Computed values

a regular Al-O bond near the interface of amorphous Al2O3 on amorphous In3GaZn2O8, 0.0 Å into the amorphous Al2O3 from interface 1, total charge 0, reaction: among the atoms of Al-O + HF, a step that breaks Zn-O, Zn-O, O-H, O-Al and Al-O and forms Ga-O, Zn-O, Zn-O, Zn-O, O-H and Al-O
functional: r²SCAN
remark: one path at one site in one model; a more direct path may be much lower; may include a change elsewhere in the stack; only H's modes are counted; not checked against measurements
change in forward barrier height due to zero-point energy, for hydrogen: -0.125 eV
ΔE_ZPE‡ (forward, D): -0.089 eV
ΔZPE of the reverse barrier with hydrogen: -0.129 eV
zero-point energy correction to the reverse barrier for deuterium: -0.092 eV
ΔZPE of reaction for H: 0.004 eV
ΔE_ZPE (reaction, D): 0.003 eV